DFT results

Q: What does r2SCAN give for trigonal Hg$_{3}$Zn$_{3}$Se$_{5}$Te (space group P3m1)?
A: The formation enthalpy is -0.47 eV/atom.

Task: estimate the r2SCAN+rVV10 result for AgSnSb (space group F-43m).
Answer: formation enthalpy 0.12 eV/atom

Task: estimate the mBEEF result for tetragonal intermetallic VAu$_{3}$ (space group P4/mmm) (remark: not the ground state; doubtful).
Answer: formation enthalpy -0.08 eV/atom

Q: What does r2SCAN+D3(BJ)-ATM give for orthorhombic LiGaSTe (space group I2$_{1}$2$_{1}$2$_{1}$)?
A: The formation enthalpy is -0.96 eV/atom.

Q: What does HSE06 give for Mo2TaSi3 (space group Amm2)?
A: The formation enthalpy is -0.20 eV/atom.

Q: What does MACE-MPA-0 (machine-learned potential) give for orthorhombic MgHfGeO$_{5}$ (space group Cmc2$_{1}$)?
A: The formation enthalpy is -2.72 eV/atom.

Q: What does PBEsol give for monoclinic tungsten zirconium silicide (WZrSi$_{2}$) (space group P2$_{1}$/m)?
A: The formation enthalpy is -0.50 eV/atom.

Q: What does RPA@r2SCAN give for tetragonal barium indium oxide (Ba$_{2}$In$_{2}$O$_{5}$) (space group P4/mmm)?
A: The formation enthalpy is -2.30 eV/atom.

Q: What does rVV10 give for SrAu2AgGe (space group Imm2)?
A: The formation enthalpy is -0.44 eV/atom.

Q: What does r2SCAN give for Hf2Se3Te (space group Cm) (remark: doubtful: it includes the strain energy of another functional's geometry)?
A: The formation enthalpy is -1.40 eV/atom.

Q: What does r2SCAN give for trigonal lithium indium telluride (LiInTe$_{2}$) (space group P3m1)?
A: The formation enthalpy is -0.66 eV/atom.

Task: estimate the OFR2 result for triclinic PN$_{2}$F$_{5}$ (space group P1) (remark: doubtful: it includes the strain energy of another functional's geometry).
Answer: formation enthalpy -1.86 eV/atom

Q: What does MS2 give for orthorhombic intermetallic TaNb$_{2}$V$_{3}$Mn$_{6}$ (space group Cmmm) (remark: doubtful: it includes the strain energy of another functional's geometry)?
A: The formation enthalpy is -0.27 eV/atom.

Task: estimate the HSE06 result for orthorhombic tungsten titanium silicide (WTiSi) (space group Pmmn) (remark: doubtful: it includes the strain energy of another functional's geometry).
Answer: formation enthalpy -0.49 eV/atom

Task: estimate the PBEsol result for orthorhombic intermetallic MnNiIrSn (space group Pmmm).
Answer: formation enthalpy -0.11 eV/atom

Q: What does PBEsol give for Al4PAsSb2 (space group P-4m2)?
A: The formation enthalpy is -0.26 eV/atom.

Task: estimate the r2SCAN result for cubic intermetallic CaLaRh$_{2}$ (space group Fm$\bar{3}$m).
Answer: formation enthalpy -0.52 eV/atom

Task: estimate the PET-OMat-S (machine-learned potential) result for orthorhombic intermetallic Mg$_{3}$Zr (space group Cmmm).
Answer: formation enthalpy 0.07 eV/atom

Q: What does MACE-MPA-0 (machine-learned potential) give for tetragonal intermetallic CaLaRu$_{2}$Sn$_{2}$ (space group P4mm)?
A: The formation enthalpy is -0.46 eV/atom.

Task: estimate the HSE06 result for Au4InPd7 (space group P-43m).
Answer: formation enthalpy 0.15 eV/atom

Task: estimate the r2SCAN result for rhombohedral magnesium zinc scandium oxide (MgZn$_{2}$Sc$_{2}$O$_{6}$) (space group R3m).
Answer: formation enthalpy -2.79 eV/atom

Q: What does rev-vdW-DF2 give for Cd3HgZn2Te6 (space group Cm) (remark: doubtful: it includes the strain energy of another functional's geometry)?
A: The formation enthalpy is -0.34 eV/atom.

Q: What does r2SCAN give for cubic zinc hafnium oxide (Zn$_{6}$HfO$_{8}$) (space group Fm$\bar{3}$m)?
A: The formation enthalpy is -1.86 eV/atom.

Q: What does PBEsol give for rhombohedral Ga$_{3}$Al$_{2}$P$_{2}$Bi$_{3}$ (space group R3m)?
A: The formation enthalpy is -0.03 eV/atom.